| Formula | Symmetry | Case | Functional | Remark | Result |
|---|---|---|---|---|---|
| tetragonal Co₂RhSc₃ | P4/mmm | (1 0 1) face, thickness t = 11.8 Å | hybrid DFT (HSE06) | doubtful | density of states N(E) averaged over approximately EF ± 0.2 eV 0.303 states/eV per atom |
| rhombohedral InSbSe₂ | R3̄m | bromine substituting for selenium (BrSe), substitution level 1/14 | PET-OMAD-S (machine-learned potential) | - | substitution energy 0.0 eV |
| triclinic ZrCu₂STe₂ | P1̄ | - | DFT (r2SCAN) | - | cell length a 4.015 Å; unit cell dimension b 7.251 Å; unit-cell parameter c 10.03 Å |
| orthorhombic Al₅GaP₃Sb₃ | Pmm2 | neutral phosphorus on the aluminum site (PAl) (next to 4 P), 24-site supercell, all Δμ = 0 relative to the elemental phases | SCAN | doubtful: it includes the strain energy of another functional's geometry | E_form 3.2 eV |
| PdAgZn2 | P4/mmm | Au substituting for Pd, 1 in 8 | DFT-PBEsol | - | substitution energy 0.7 eV |
| orthorhombic Ca₂AsH | Cmcm | neutral calcium vacancy defect (VCa) (8-fold site), calculated in a cell of 32 atoms | PBEsol+D3(BJ) | - | computed largest energy gap near the Fermi level 1.210 eV; computed energy gap between occupied and unoccupied states 0.000 eV |
| cubic InIr₂Mg | Fm3̄m | (1 1 0) face, thickness t = 8.9 Å | HISS | - | vacuum work function 4.5 eV |
| Lu4Se3S | Pm-3m | neutral Lu vacancy (next to 6 Se), 32-atom cell | optB88-vdW | - | density of states N(E) averaged over approximately EF ± 0.4 eV 0.430 states/eV per atom |